We ran transition-state theory on rev-vdW-DF2//r2SCAN+rVV10 on the reaction [C4H7O2]* + Hf(NMe2)4 → NMe2* + [C4H7O2]Hf(NMe2)3* (Hf(NMe2)4 = tetrakis(dimethylamido)hafnium) at a full inhibitor layer of butanoic acid (bound by nPrCOOH → C4H7O2* + ½ H2; 6.1 per nm²) on bare copper(111) (1.48 nm² cell, gas at 10 Pa) (remark: not checked against measurements; a surface atom is drawn up, over an unknown barrier; from a constrained structure, not a true saddle; the final products' energy is unknown; with estimated vibrations) and found that its log10 of the net rate per site in s⁻¹ at 150 °C, ignoring competing reactions is -45.5, its log10 of the net rate per site in s⁻¹ at 250 °C, ignoring competing reactions is -37.8 and its log10 of the net rate per site in s⁻¹ at 350 °C, ignoring competing reactions is -32.6. We ran transition-state theory on ωB97M-V//r2SCAN+rVV10 on the reaction O-[C8H11O2Si]* + HfCp(NMe2)3 → O-Hf(C5H5)(NMe2)2* + [C8H11O2Si]NMe2* (HfCp(NMe2)3 = (cyclopentadienyl)tris(dimethylamido)hafnium) at a full inhibitor layer of trimethoxy(phenyl)silane (bound by SiPh(OMe)3 + H* → SiC8H11O2* + CH4O; 2.5 per nm²), less one molecule per cell, on amorphous HfO2 with 6.7 OH per nm² (1.19 nm² cell, gas at 10 Pa) (remark: not checked against measurements; a spectator ligand has slipped on or left its metal; an unconfirmed saddle; one patch of a glass that a learned potential made; other bonds change too; the product can fall back, so it assumes a further step that takes 1 s; the reference layer relaxed to a lower form; with estimated vibrations) and found that its log10 of the net rate per site in s⁻¹ at 150 °C, ignoring competing reactions is -24.6, its log10 of the net rate per site in s⁻¹ at 250 °C, ignoring competing reactions is -23.2 and its log10 of the net rate per site in s⁻¹ at 350 °C, ignoring competing reactions is -22.3. When the reaction O-H* + HfCp(NMe2)3 → O-Hf(NMe2)3* + CpH (HfCp(NMe2)3 = (cyclopentadienyl)tris(dimethylamido)hafnium) on 2×1 reconstruction of Si(100) with one OH and one H coadsorbed on each dimer and OH at the same end of every dimer in a row (1.18 nm² cell, gas at 10 Pa) is calculated with transition-state theory on rev-vdW-DF2//r2SCAN+rVV10 (remark: this method missed its lab check on sticking probabilities; a higher saddle may lie on the way; a lower path may exist; with estimated vibrations), the log10 of the net rate per site in s⁻¹ at 150 °C, ignoring competing reactions is -4.3, the log10 of the net rate per site in s⁻¹ at 250 °C, ignoring competing reactions is -4.1, the log10 of the net rate per site in s⁻¹ at 350 °C, ignoring competing reactions is -3.9 and the log10 of the net rate per site in s⁻¹ at 450 °C, ignoring competing reactions is -3.8. We ran transition-state theory on optB88-vdW//r2SCAN+rVV10 on the reaction Mo(CO)3(cht·H)* + H2 → MoH(CO)3* + cht·H2 on amorphous TiO2 with an OH density of 4.1 nm⁻² and an adsorbed O-Mo(CO)3(cht·H)* left by O-H* + Mo(cht)(CO)3 (1.46 nm² cell, gas at 10 Pa) (remark: not checked against measurements; one patch of a glass that a learned potential made; with estimated vibrations) and found that its log10 of the net rate per site in s⁻¹ at 150 °C, ignoring competing reactions is -9.9, its log10 of the net rate per site in s⁻¹ at 250 °C, ignoring competing reactions is -7.5, its log10 of the net rate per site in s⁻¹ at 350 °C, ignoring competing reactions is -5.9 and its log10 of the net rate per site in s⁻¹ at 450 °C, ignoring competing reactions is -4.7. We ran transition-state theory on optB88-vdW//r2SCAN+rVV10 on the reaction Cl* + Hf(MeCp)2Me(OMe) → Me* + Hf(MeCp)2Cl(OMe) (Hf(MeCp)2Me(OMe) = methoxo(methyl)bis(methylcyclopentadienyl)hafnium) on chlorine-functionalized SiO2(101) in the α-cristobalite phase with 4.9 Cl per nm² (1.63 nm² cell, gas at 10 Pa) (remark: r2SCAN+rVV10 missed its lab check on sticking probabilities; a higher saddle may lie on the way; with estimated vibrations) and found that its log10 of the net rate per site in s⁻¹ at 150 °C, ignoring competing reactions is -9.3, its log10 of the net rate per site in s⁻¹ at 250 °C, ignoring competing reactions is -8.5, its log10 of the net rate per site in s⁻¹ at 350 °C, ignoring competing reactions is -7.9 and its log10 of the net rate per site in s⁻¹ at 450 °C, ignoring competing reactions is -7.5. We ran transition-state theory on rev-vdW-DF2//r2SCAN+rVV10 on the reaction C3H7Si* → C3H7* + Si* at a full inhibitor layer of trichloro(propyl)silane (bound by Si(nPr)Cl3 → SiC3H7* + 3 Cl*; 2.0 per nm²) on bare molybdenum(110) (1.54 nm² cell) (remark: r2SCAN+rVV10 missed its lab check on layers' densities and losses; other bonds change too; the product can fall back, so it assumes a further step that takes 1 s; the products may lie far above their lowest places; with estimated vibrations) and found that its log10 of the net rate per site in s⁻¹ at 150 °C, ignoring competing reactions is -14.6, its log10 of the net rate per site in s⁻¹ at 250 °C, ignoring competing reactions is -11.8, its log10 of the net rate per site in s⁻¹ at 350 °C, ignoring competing reactions is -10.0 and its log10 of the net rate per site in s⁻¹ at 450 °C, ignoring competing reactions is -8.6. We ran transition-state theory on rev-vdW-DF2//r2SCAN+rVV10 on the reaction Ru(acac)2(CO)2 → C12H13O6Ru* + H* (by C-H scission, with the H going to the surface's N; Ru(acac)2(CO)2 = bis(acetylacetonato)dicarbonylruthenium) at a full inhibitor layer of bis(dimethylamino)dimethylsilane (bound by SiMe2(NMe2)2 → SiC4H12N* + C2H6N*; 1.1 per nm²), less one molecule per cell, on bare (100) face of TiN (1.78 nm² cell, gas at 10 Pa) (remark: not checked against measurements; the product can fall back, so it assumes a further step that takes 1 s; with estimated vibrations) and found that its log10 of the net rate per site in s⁻¹ at 150 °C, ignoring competing reactions is -12.6, its log10 of the net rate per site in s⁻¹ at 250 °C, ignoring competing reactions is -10.3 and its log10 of the net rate per site in s⁻¹ at 350 °C, ignoring competing reactions is -8.7. We ran transition-state theory on r2SCAN+rVV10 on the reaction C4H7O2* + H2O → nPrCOOH + OH* at a full inhibitor layer of butanoic acid (bound by nPrCOOH → C4H7O2* + ½ H2; 6.3 per nm²) on bare Ru(0001) (1.57 nm² cell, gas at 10 Pa) (remark: this method missed its lab check on layers' densities and losses; includes a rearrangement of the surface; the saddle may be that of another motion) and found that its log10 of the net rate per site in s⁻¹ at 150 °C, ignoring competing reactions is -12.0, its log10 of the net rate per site in s⁻¹ at 250 °C, ignoring competing reactions is -8.2, its log10 of the net rate per site in s⁻¹ at 350 °C, ignoring competing reactions is -5.7 and its log10 of the net rate per site in s⁻¹ at 450 °C, ignoring competing reactions is -3.9. We ran transition-state theory on optB88-vdW//r2SCAN+rVV10 on the reaction O-H* + MoO2Cl2 → O-MoO2Cl* + HCl at a full inhibitor layer of acetylacetone (enol) (bound by Hacac + OH* → C5H7O2* + H2O; 3.6 per nm²), less one molecule per cell, on non-crystalline Al2O3 with 7.2 surface OH groups per square nanometer (1.11 nm² cell, gas at 10 Pa) (remark: not checked against measurements; from a constrained structure, not a true saddle; one patch of a glass that a learned potential made; the slab has a lower form; the top may be a constrained point on the way into the layer; with estimated vibrations) and found that its log10 of the net rate per site in s⁻¹ at 250 °C, ignoring competing reactions is 0.3, its log10 of the net rate per site in s⁻¹ at 400 °C, ignoring competing reactions is 0.0 and its log10 of the net rate per site in s⁻¹ at 550 °C, ignoring competing reactions is -0.2. When the reaction O-H* + MoO2Cl2 → O-MoO2Cl* + HCl at a full inhibitor layer of (dimethylamino)trimethylsilane (bound by SiMe3(NMe2) + H* → SiC3H9* + C2H7N; 3.0 per nm²) on hydroxylated monoclinic ZrO2(-111), with 4.5 bridging OH per nm² (1.33 nm² cell, gas at 10 Pa) is calculated with transition-state theory on optB88-vdW//r2SCAN+rVV10 (remark: not checked against measurements; from a constrained structure, not a true saddle; the top may be a constrained point on the way into the layer; with estimated vibrations), the log10 of the net rate per site in s⁻¹ at 250 °C, ignoring competing reactions is -10.5, the log10 of the net rate per site in s⁻¹ at 400 °C, ignoring competing reactions is -8.5 and the log10 of the net rate per site in s⁻¹ at 550 °C, ignoring competing reactions is -7.2. When the reaction Hf(NMe2)4 → C8H23HfN4* + H* (by C-H scission; Hf(NMe2)4 = tetrakis(dimethylamido)hafnium) at a full inhibitor layer of butyltrihydroxysilane (bound by Si(nBu)(OH)3 → SiC4H11O3* + ½ H2; 5.4 per nm²), less one molecule per cell, on bare tungsten(110) (1.48 nm² cell, gas at 10 Pa) is calculated with transition-state theory on r2SCAN+rVV10 (remark: not checked against measurements; from a constrained structure, not a true saddle; the final products' energy is unknown; the reference layer relaxed to a lower form; with estimated vibrations), the log10 of the net rate per site in s⁻¹ at 150 °C, ignoring competing reactions is -56.1, the log10 of the net rate per site in s⁻¹ at 250 °C, ignoring competing reactions is -46.6 and the log10 of the net rate per site in s⁻¹ at 350 °C, ignoring competing reactions is -40.2. When the reaction MoCl5 → MoCl4* + Cl* at a full inhibitor layer of butylphosphonic acid (bound by BuPO3H2 → PC4H10O3* + H*; 2.8 per nm²) on wurtzite CoO(0001) with 5.7 bridging OH per nm² (a model of cobalt's native oxide) (1.40 nm² cell, gas at 10 Pa) is calculated with transition-state theory on r2SCAN+rVV10 (remark: not checked against measurements; a product has no bond to the surface, and might desorb; from a constrained structure, not a true saddle; other bonds change too; the product can fall back, so it assumes a further step that takes 1 s; with estimated vibrations), the log10 of the net rate per site in s⁻¹ at 250 °C, ignoring competing reactions is 1.1, the log10 of the net rate per site in s⁻¹ at 400 °C, ignoring competing reactions is 0.9 and the log10 of the net rate per site in s⁻¹ at 550 °C, ignoring competing reactions is -0.9.